{"compound": "ordered NiPtGe0.5Si1.5", "space_group": "Pm", "system": "+0.8% uniaxial deformation along [010]", "method": "RPBE", "strain energy [meV per atom]": 0.336, "longitudinal stress in uniaxial tension (+) or compression (−) [GPa]": 0.837}
{"compound": "B2 RuTi", "system": "(001) in-plane biaxial strain of -2.4%, no out-of-plane cell relaxation", "method": "PET-OMAD-S (machine-learned potential)", "strain energy [meV per atom]": 27.15, "mean in-plane stress σ∥ (positive = tensile) [GPa]": -13.59}
{"compound": "MgSr2Ge2O7", "space_group": "P-42_1m", "system": "+1% strain along the [001] axis, no transverse cell relaxation", "method": "PET-MAD-S 1.6 (machine-learned potential)", "strain energy [meV per atom]": 0.621, "longitudinal stress in uniaxial tension (+) or compression (−) [GPa]": 1.351}
{"compound": "CuCoNb", "space_group": "Imma", "system": "-1.2% uniaxial deformation along [001]", "method": "SevenNet-0 (machine-learned potential)", "strain energy [meV per atom]": 0.776, "longitudinal stress in uniaxial tension (+) or compression (−) [GPa]": -1.558}
{"compound": "ordered InP0.5As0.5", "space_group": "Pmn2_1", "system": "+1.5% [010]/[001] shear strain", "method": "DFT-r2SCAN", "strain energy [meV per atom]": 0.492, "τ_shear [GPa]": 0.387}
{"compound": "Ta2O5", "space_group": "Pmm2", "system": "+1.6% strain along the [010] axis, no transverse cell relaxation", "method": "PET-OMat-S+D3(BJ) (machine-learned potential)", "strain energy [meV per atom]": 2.674, "longitudinal stress in uniaxial tension (+) or compression (−) [GPa]": 4.098}
{"compound": "ordered ZrBr1.5Cl2.5", "space_group": "P1", "system": "under biaxial strain of +1% in the (001) plane", "method": "DFT (LDA)", "strain energy [meV per atom]": 0.548, "mean in-plane stress σ∥ (positive = tensile) [GPa]": 0.308}
{"compound": "ordered Sn0.375Si0.125Ge0.5", "space_group": "Cm", "system": "under biaxial strain of -1% in the (001) plane", "method": "DFT-PBEsol", "strain energy [meV per atom]": 1.768, "mean in-plane stress σ∥ (positive = tensile) [GPa]": -1.043}
{"compound": "SiC", "space_group": "R-3m", "system": "-1.6% uniaxial deformation along [11-20]", "method": "SevenNet-l3i5 (machine-learned potential)", "strain energy [meV per atom]": 2.529, "longitudinal stress in uniaxial tension (+) or compression (−) [GPa]": -4.413}
{"compound": "HfSrO3", "space_group": "Pnma", "system": "under biaxial strain of +1.2% in the (001) plane", "method": "PET-OMat-S (machine-learned potential)", "strain energy [meV per atom]": 3.509, "mean in-plane stress σ∥ (positive = tensile) [GPa]": 3.316}
{"compound": "α-Sn2P2O7", "space_group": "P2_1/c", "system": "under biaxial strain of +3% in the (001) plane", "method": "DFT-PBEsol", "strain energy [meV per atom]": 5.208, "mean in-plane stress σ∥ (positive = tensile) [GPa]": 2.052}
{"compound": "Ge2SiN4", "space_group": "I-42d", "system": "-1.5% uniaxial deformation along [100]", "method": "MACE-MPA-0+D3(BJ) (machine-learned potential)", "strain energy [meV per atom]": 1.412, "longitudinal stress in uniaxial tension (+) or compression (−) [GPa]": -2.729}
{"compound": "Sc2O3", "space_group": "R-3c", "system": "+1% uniaxial strain along [0001]", "method": "CHGNet 0.3.0 (machine-learned potential)", "strain energy [meV per atom]": 0.489, "longitudinal stress in uniaxial tension (+) or compression (−) [GPa]": 1.317}
{"compound": "GeBiSbTe4", "system": "two-dimensional (2D) nanosheet, uniaxial ε = +1.5% along the shortest lattice translation", "method": "SevenNet-l3i5 (machine-learned potential)", "strain energy [meV per atom]": 0.829, "uniaxial stress (tension positive) [N/m]": 0.769}
{"compound": "Pt2Mo", "space_group": "Immm", "system": "under biaxial strain of -1.2% in the (001) plane", "method": "PET-OMAD-S (machine-learned potential)", "strain energy [meV per atom]": 7.572, "mean in-plane stress σ∥ (positive = tensile) [GPa]": -6.905}
{"compound": "CdI2-type HfSe2", "system": "under biaxial strain of -0.8% in the (0001) plane", "method": "PBE+D3(BJ)", "strain energy [meV per atom]": 1.467, "mean in-plane stress σ∥ (positive = tensile) [GPa]": -1.175}
{"compound": "V2MgO4", "space_group": "I4_1/amd", "system": "under biaxial strain of -0.5% in the (001) plane", "method": "CHGNet 0.3.0 (machine-learned potential)", "strain energy [meV per atom]": 0.036, "mean in-plane stress σ∥ (positive = tensile) [GPa]": -0.213}
{"compound": "V4TiSi3", "space_group": "I4/mcm", "system": "(001) in-plane biaxial strain of +2.4%, no out-of-plane cell relaxation", "method": "DFT-PBE", "strain energy [meV per atom]": 20.42, "mean in-plane stress σ∥ (positive = tensile) [GPa]": 9.882}
{"compound": "Cu3Ni", "space_group": "R-3m", "system": "under biaxial strain of +2% in the (0001) plane", "method": "CHGNet 0.3.0 (machine-learned potential)", "strain energy [meV per atom]": 7.171, "mean in-plane stress σ∥ (positive = tensile) [GPa]": 4.691}
{"compound": "Zn3As2", "space_group": "Ia-3", "system": "under biaxial strain of -1% in the (001) plane", "method": "DFT-PBE", "strain energy [meV per atom]": 1.203, "mean in-plane stress σ∥ (positive = tensile) [GPa]": -0.831}
{"compound": "ordered In0.5Ga0.5N", "space_group": "P-4m2", "system": "(001) in-plane biaxial strain of +1%, no out-of-plane cell relaxation", "method": "DFT (LDA)", "strain energy [meV per atom]": 2.906, "mean in-plane stress σ∥ (positive = tensile) [GPa]": 3.465}
{"compound": "InTlN2", "space_group": "Cm", "system": "+4.5% [001]/[010] shear strain", "method": "PET-OMAD-S (machine-learned potential)", "strain energy [meV per atom]": 4.314, "τ_shear [GPa]": 1.887}
{"compound": "double perovskite Cs2AgInF6", "space_group": "Fm-3m", "system": "+3% uniaxial strain along [001]", "method": "MACE-MPA-0 (machine-learned potential)", "strain energy [meV per atom]": 0.832, "longitudinal stress in uniaxial tension (+) or compression (−) [GPa]": 0.442}
{"compound": "ordered In1.5Al0.5O3", "space_group": "R3", "system": "(11-20) in-plane biaxial strain of +1.5%, no out-of-plane cell relaxation", "method": "MACE-MPA-0 (machine-learned potential)", "strain energy [meV per atom]": 5.876, "mean in-plane stress σ∥ (positive = tensile) [GPa]": 5.066}